Calculated properties

[DFT (r2SCAN)] Ta at the Σ9 (114)[1-10] symmetric tilt grain boundary in fcc Ir, one solute atom per 1.25 nm² (remark: not checked against measurements; the parted cell's thin grains changed as it relaxed): surface segregation energy from a substitutional site in bulk Ir, solute at its most stable site on either fracture surface (negative if bound) = -0.50 eV
[DFT (r2SCAN)] Sn at the Ir(111)/TiN(111) coincidence interface with Ti-terminated TiN, 1 solute per 1.02 nm², 16:13 surface unit cell match, twist angle 13.9°, TiN strain 0.8% and 0.8% (remark: not checked against measurements; an idealized interface, with no sites tried inside the TiN; the conductor would break within itself first): solute segregation energy to the free TiN fracture surface relative to a substitutional site in bulk Ir (negative if bound) = -1.51 eV
[DFT (r2SCAN)] Co at the coincidence interface of Ir(111) with N-terminated wurtzite AlN(000-1), one solute atom per 0.77 nm², matched at 4:3 surface cells, rotated by 30°, AlN strained by 1% and 1% (remark: not checked against measurements; an idealized interface, with no sites tried inside the AlN; the fracture surfaces are metastable): solute free-surface segregation energy, Ir fracture surface vs bulk Ir substitutional site (negative if favourable) = -1.81 eV